First-principles data

Q: What does AM05 give for Ti4C (space group I41/amd)?
A: The density of states within about 0.2 eV of the Fermi level is 1.163 states/eV per atom.

Task: estimate the DFT-HSE06 result for BaAl$_2$SiSn (space group #156).
Answer: density of states within about 0.2 eV of the Fermi level 0.148 states/eV per atom, elastic constant C11 92.69 GPa, elastic constant C12 33.87 GPa, elastic constant C13 27.02 GPa, elastic constant C33 94.00 GPa and elastic constant C44 -22.00 GPa

Q: What does DFT-r2SCAN give for intermetallic La$_2$CuAu (space group #166) (in the unit cell of La$_2$PtAu)?
A: The density of states within about 0.2 eV of the Fermi level is 1.674 states/eV per atom, the mean Fermi velocity is 2.014 10⁵ m/s, the Drude plasma energy (mean over directions) is 2.938 eV, the Drude plasma energy (in the basal plane) is 2.698 eV, the Drude plasma energy (along c) is 3.368 eV and the resistivity times mean free path, ρλ (mean over directions) is 17.44 10⁻¹⁶ Ω m².

Task: estimate the DFT (LDA) result for ordered Sn$_{0.4}$Ge$_{0.6}$ (space group #74).
Answer: density of states within about 0.2 eV of the Fermi level 0.060 states/eV per atom

Task: estimate the mBEEF result for intermetallic WRh$_2$ (space group #63).
Answer: density of states within about 0.2 eV of the Fermi level 0.600 states/eV per atom

Task: estimate the DFT (LDA) result for the calcium ruthenium platinum silicide CaRuPtSi$_2$ (space group #119).
Answer: density of states within about 0.2 eV of the Fermi level 0.313 states/eV per atom

Task: estimate the DFT-HSE06 result for δ-WN ([0001], [1$\bar{1}$00] shear strain component = +1.5%).
Answer: density of states within about 0.2 eV of the Fermi level 0.426 states/eV per atom, mean Fermi velocity 8.421 10⁵ m/s, energy relative to the unstrained cell 0.814 meV/atom and shear stress 1.940 GPa

Q: What does WC give for intermetallic Pd$_2$NiAl$_3$ (space group #123)?
A: The density of states within about 0.2 eV of the Fermi level is 0.362 states/eV per atom.